DFT results

With r²SCAN+rVV10, we obtain for C<sub>16</sub>H<sub>20</sub>CuN<sub>14</sub> (P-1) an effective density of valence states at 300 K of 5.8e+20 per cm³, a distance to the next valence band of its spin of 0.24 eV and a distance to the valence top of the other spin of 0.15 eV.
Calculations on EuCa<sub>3</sub>Br<sub>8</sub> (R-3m) with r²SCAN+rVV10 yield an effective density of valence states at 300 K of 4.8e+20 per cm³ and a distance to the next valence band of its spin of 0.00 eV.